PET-OMat-S (machine-learned potential) run on hexagonal W4Mo3N7 (P-6m2), P-6m2 order with 7% unlike pairs finished: relative energy vs. the P-6m2 ordering with 21% heteroatomic pairs = 2.169 meV/atom